Simulation summary

Q: What does HSE06 give for a C_{Al}-V_{Al} pair in sapphire (alumina) (charge +2, spin 2, about C1 symmetry, nucleus: O with 4 Al at 1.87 to 1.99 Å, 6.24 Å from the atom with the most spin) (remark: the ground state is unsure)?
A: The smallest-magnitude principal value of the ¹⁷O hyperfine tensor is -0.80 MHz, the principal component of A(¹⁷O) with the second-largest magnitude is -0.82 MHz, the largest-magnitude principal value of the ¹⁷O hyperfine tensor is -18.4 MHz and the core contribution to the ¹⁷O Fermi contact term is 4.79 MHz.

Task: estimate the HSE06 result for Si on In's site next to interstitial O in bixbyite In2O3 (Ia-3) (charge +2, spin 1/2, on the In site with 6 O at a mean 2.19 Å, about C1 symmetry, nucleus: O with 1 O at 1.32 Å and 1 Si at 1.87 Å, part of the defect and with the most spin).
Answer: smallest-magnitude principal value of the ¹⁷O hyperfine tensor 44.0 MHz, principal component of A(¹⁷O) with the second-largest magnitude 47.1 MHz, largest-magnitude principal value of the ¹⁷O hyperfine tensor -238 MHz and core contribution to the ¹⁷O Fermi contact term 79.0 MHz

Task: estimate the HSE06 result for F on O's site next to a vacancy of Si in α-quartz SiO2 (P3221) (charge 0, spin 1/2, about C1 symmetry, nucleus: O with 2 Si at 1.61 to 1.62 Å, 2.52 Å from the atom with the most spin).
Answer: smallest-magnitude principal value of the ¹⁷O hyperfine tensor 7.31 MHz, principal component of A(¹⁷O) with the second-largest magnitude 7.34 MHz, largest-magnitude principal value of the ¹⁷O hyperfine tensor -23.6 MHz and core contribution to the ¹⁷O Fermi contact term 8.28 MHz

Q: What does HSE06 give for Cu on Ti's site in rutile TiO2 (P42/mnm) (charge -1, spin 1, about D2h symmetry, nucleus: O with 2 Ti at 1.91 to 1.92 Å and 1 Cu at 1.99 Å, 1.99 Å from the atom with the most spin, mean of 2 alike)?
A: The smallest-magnitude principal value of the ¹⁷O hyperfine tensor is -23.5 MHz, the principal component of A(¹⁷O) with the second-largest magnitude is -24.0 MHz, the largest-magnitude principal value of the ¹⁷O hyperfine tensor is -50.8 MHz and the core contribution to the ¹⁷O Fermi contact term is 7.17 MHz.